{"compound": "methylated amorphous SiO2 as a model for SiOCH, with 2.8 Si–CH3 nm⁻² and 1.4 OH nm⁻²", "system": "triethylaluminium adsorbed on a full inhibitor layer of (dimethylamino)trimethylsilane (bound by SiMe3(NMe2) + H* → SiC3H9* + C2H7N; 0.7 per nm²), lateral cell area: 1.45 nm²", "method": "transition-state theory on HSE06-D3(BJ)//r²SCAN+rVV10", "remark": "not checked against measurements; one patch of a glass that a learned potential made; the slab may have a lower form; with estimated vibrations", "Arrhenius Ea for molecular desorption at 250 °C [eV]": 0.78, "log10(k_des/s⁻¹) for molecular desorption at 150 °C": 10.2, "log10(k_des/s⁻¹) for molecular desorption at 250 °C": 12.0}
{"compound": "amorphous Si3N4 with 4.3 NH2 and 4.3 NH per nm²", "system": "butylamine adsorbed, 1.16 nm² cell", "method": "transition-state theory on HSE06-D3(BJ)//r²SCAN+rVV10", "remark": "not checked against measurements; one patch of a glass that a learned potential made; the slab has a lower form", "Arrhenius Ea for molecular desorption at 250 °C [eV]": 0.77, "log10(k_des/s⁻¹) for molecular desorption at 150 °C": 9.2, "log10(k_des/s⁻¹) for molecular desorption at 250 °C": 11.0, "log10(k_des/s⁻¹) for molecular desorption at 350 °C": 12.2, "log10(k_des/s⁻¹) for molecular desorption at 450 °C": 13.0}
{"compound": "bare W(110)", "system": "HfCl4 adsorbed on a full inhibitor layer of trimethoxy(propyl)silane (bound by Si(nPr)(OMe)3 → SiC5H13O2* + CH2O* + ½ H2; 2.0 per nm²), less one molecule per cell,, 1.48 nm² cell", "method": "transition-state theory on rev-vdW-DF2//r²SCAN+rVV10", "remark": "not checked against measurements; the reference layer relaxed to a lower form; with estimated vibrations", "Arrhenius Ea for molecular desorption at 250 °C [eV]": 2.27, "log10(k_des/s⁻¹) for molecular desorption at 150 °C": -8.8, "log10(k_des/s⁻¹) for molecular desorption at 250 °C": -3.6, "log10(k_des/s⁻¹) for molecular desorption at 350 °C": -0.1}
{"compound": "non-crystalline Al2O3 with an areal fluorine density of 7.2 atoms nm⁻²", "system": "HfCl4 adsorbed, lateral cell area: 1.11 nm²", "method": "transition-state theory on r²SCAN+rVV10", "remark": "not checked against measurements; includes a rearrangement of the surface; one patch of a glass that a learned potential made; the slab has a lower form", "Arrhenius Ea for molecular desorption at 250 °C [eV]": 1.47, "log₁₀ of the Arrhenius prefactor for desorption of the intact molecule, in s⁻¹, at 250 °C": 17.9, "log10(k_des/s⁻¹) for molecular desorption at 150 °C": 0.3, "log10(k_des/s⁻¹) for molecular desorption at 250 °C": 3.7, "log10(k_des/s⁻¹) for molecular desorption at 350 °C": 6.0, "log10(k_des/s⁻¹) for molecular desorption at 450 °C": 7.6}